compound & space group & case & theory & remark & result \\
\hline
the aqueous cleavage of the In-P bond of In(OH)2(H2O)-PH2 (a cluster model of InP) by acid hydrolysis with H3O⁺ & - & no further explicit waters, etchant at 1 mol/L, hydrolysis & DLPNO-CCSD(T)/CBS//B3LYP-D4 plus ωB97M-V/SMD solvation & this method missed its lab check; includes the metal's uptake of water; the metal may hold too few waters; with so few waters the separated reactants lie too high, so the etchant seems too reactive & Gibbs energy of the reactant complex relative to the separated reactants (25 °C) -91.7 kJ/mol; Gibbs energy of the first transition state relative to the separated reactants (2 H transfers, 25 °C) 25.8 kJ/mol; Gibbs energy of the intermediate relative to the separated reactants (with the bond whole and no new group other than water on the metal, 25 °C) -54.1 kJ/mol; Gibbs energy of the product complex relative to the separated reactants (25 °C) -25.6 kJ/mol \\
polar orthorhombic (Pca21) Hf0.5Zr0.5O2 with Mg on 6.25% of the cation sites and Nb on 12.5% of the cation sites & - & stress-free, one quasi-random Hf13Zr13Nb4Mg2O64 cell, single domain, axis 1 the long one and 3 along the polarization as counted from fluorite & r2SCAN+rVV10 & not checked against measurements & elastic constant C11 348 GPa; elastic constant C22 381 GPa; elastic constant C33 376 GPa; elastic constant C23 122 GPa; elastic constant C13 95 GPa; elastic constant C12 132 GPa \\
GaAs & F4̄3m, no. 216 & V_As at the Ga core of the perfect 60° dislocation, Burgers vector 1/2⟨110⟩, line along ⟨110⟩, glide plane (111), core structure: glide set, with a 5/7 ring and a single period, one defect per 16.0 Å of line & r²SCAN & not checked against measurements & transition level above the bulk valence band (+1/-1, in the bulk) 0.57 eV; transition level above the bulk valence band (-1/-3, in the bulk) 0.81 eV \\
Ni₂Al₃ & P3̄m1, no. 164 & Zr diffusion by exchange with a vacancy, Al-site substitutional–vacancy pair, vacancy also on the Al site & RPBE on r2SCAN geometries & not checked against measurements; the host rearranges differently round the pair and the lone vacancy; in the lowest pair an atom of Ni has filled the Al vacancy and left its own site empty & solute-vacancy binding energy (positive if they attract) 0.79 eV \\
orthorhombic (Pca2_1) HfO₂(001) ferroelectric capacitor with Re(0001) electrodes at zero bias & - & film thickness: 8 cation planes, electrodes: hcp Re strained to the film, interfaces: abrupt, single domain, P reference: cubic fluorite & TASK on r2SCAN+rVV10 geometries & not checked against measurements; the electrode is strained by up to 5.3% & out-of-plane electric field in the film (negative if it opposes the polarization) 8.3 MV/cm \\
tin cluster (n = 6) on a monolayer MoTe₂ support & - & lowest-energy non-flat-lying structure & r2SCAN+rVV10 & - & shortest Sn-Sn distance within the cluster 2.87 Å; shortest distance to a surface Te atom 3.60 Å; net Bader charge on the cluster 0.07 e; net Hirshfeld spin moment on the cluster 0.0 μB; adhesion energy against the free cluster frozen in this shape (positive if bound) 0.73 eV \\
the reaction Ta(NH3)F5* → Ta(NH2)(HF)F4* on N-terminated ε-TaN(10-11) & - & - & harmonic transition-state theory on optB88-vdW//rev-vdW-DF2 & the same calculation in rev-vdW-DF2 missed its lab check on barriers; the barrier may be far too high, as the path may not begin at the reactant's lowest pose; only an estimate, as no saddle converged & log10 of the backward rate constant in s⁻¹ (300 °C) -0.2 \\
AlH₂(NiPr₂)⁺ → AlH₂ + NiPr₂⁺ (rearranged), gas phase & - & - & ωB97M-V//ωB97X-D3(BJ) & not checked against measurements & dissociation energy at 0 K 1.06 eV \\